Within DFT (r2SCAN), beryllium-doped AlAs (F-43m) with a dopant concentration of 6.8×10²⁰ atoms/cm³ (3.12% of the aluminum replaced) (periodic dopant array, charge state q = 0, cell fixed to the undoped r2SCAN lattice, local symmetry -43m) (remark: not checked against measurements) is found to have an average distance from Be to its nearest neighbors of 2.313 Å, a distance of Be from the ideal lattice position of 0.00 Å and a mean undoped-host bond length at the substitution site of 2.459 Å.